Calculated properties

Task: estimate the optB88-vdW//rev-vdW-DF2 result for the reaction Ru(MeCp)2(g) + 24 N2O(g) → Ru(s) + 12 CO2(g) + 7 H2(g) + 24 N2(g) (remark: this method missed its lab check, putting depositions too far uphill).
Answer: electronic reaction energy -56.35 eV, reaction free energy with each gas at 1 bar (200 °C) -70.69 eV, reaction free energy with each gas at 1 bar (300 °C) -73.21 eV and reaction free energy with each gas at 1 bar (400 °C) -75.78 eV

Q: What does RPBE//rev-vdW-DF2 give for the reaction MoH2(EtCp)2(g) + 4 chd(g) → Mo(s) + 4 C6H6(g) + 7 C2H4(g) (chd: 1,3-cyclohexadiene) (remark: this method missed its lab check, putting depositions too far uphill)?
A: The electronic reaction energy is -0.21 eV, the reaction free energy with each gas at 1 bar (200 °C) is -5.11 eV, the reaction free energy with each gas at 1 bar (300 °C) is -6.06 eV and the reaction free energy with each gas at 1 bar (400 °C) is -7.00 eV.

Q: What does optB88-vdW//rev-vdW-DF2 give for the reaction Ti(CH3CH(CH3)O)4(g) + 2/3 Si3H8(g) → TiSi2(s) + 4 CH3C(CH3)O(g) + 14/3 H2(g) (remark: this method missed its lab check, putting depositions too far uphill)?
A: The electronic reaction energy is 5.62 eV, the reaction free energy with each gas at 1 bar (200 °C) is 0.20 eV, the reaction free energy with each gas at 1 bar (300 °C) is -0.76 eV and the reaction free energy with each gas at 1 bar (400 °C) is -1.72 eV.

Q: What does r²SCAN+rVV10//rev-vdW-DF2 give for the reaction 1/2 [RhCl(PF3)2]2(g) + 1/6 B2H6(g) → Rh(s) + 1/3 BCl3(g) + 2 PF3(g) + 1/2 H2(g) (remark: this method missed its lab check, putting depositions too far uphill)?
A: The electronic reaction energy is 1.18 eV, the reaction free energy with each gas at 1 bar (200 °C) is -0.60 eV, the reaction free energy with each gas at 1 bar (300 °C) is -0.93 eV and the reaction free energy with each gas at 1 bar (400 °C) is -1.25 eV.

Task: estimate the optB88-vdW//rev-vdW-DF2 result for the reaction TiBr4(g) + 13/2 [Al(CH3)2Cl]2(g) + 13/2 H2(g) → Al3Ti(s) + 26/3 Al(CH3)3(g) + 4/3 AlBr3(g) + 13 HCl(g) (remark: this method missed its lab check, putting depositions too far uphill).
Answer: electronic reaction energy 24.57 eV, reaction free energy with each gas at 1 bar (200 °C) 16.97 eV, reaction free energy with each gas at 1 bar (300 °C) 15.49 eV and reaction free energy with each gas at 1 bar (400 °C) 14.04 eV

Task: estimate the r²SCAN+rVV10//rev-vdW-DF2 result for Mo(C6H6)2(g) + 4 Si2Cl6(g) → MoSi2(s) + 2 C6H6(g) + 6 SiCl4(g) (remark: this method missed its lab check, putting depositions too far uphill).
Answer: electronic reaction energy -3.59 eV, reaction free energy with each gas at 1 bar (200 °C) -5.38 eV, reaction free energy with each gas at 1 bar (300 °C) -5.72 eV and reaction free energy with each gas at 1 bar (400 °C) -6.05 eV

Q: What does RPBE//rev-vdW-DF2 give for the reaction [RuF5]2(g) + 11/2 SiH4(g) → Ru2Si3(s) + 5/2 SiF4(g) + 11 H2(g) (remark: this method missed its lab check, putting depositions too far uphill)?
A: The electronic reaction energy is -21.64 eV, the reaction free energy with each gas at 1 bar (200 °C) is -25.40 eV, the reaction free energy with each gas at 1 bar (300 °C) is -26.11 eV and the reaction free energy with each gas at 1 bar (400 °C) is -26.85 eV.

Q: What does rev-vdW-DF2 give for the reaction 1/2 [ScBr3]2(g) + 3 [AlI3]2(g) + 6 H2(g) → Al3Sc(s) + 3 AlBrI2(g) + 12 HI(g) (remark: this method missed its lab check, putting depositions too far uphill)?
A: The electronic reaction energy is 14.32 eV, the reaction free energy with each gas at 1 bar (200 °C) is 9.75 eV, the reaction free energy with each gas at 1 bar (300 °C) is 8.91 eV and the reaction free energy with each gas at 1 bar (400 °C) is 8.09 eV.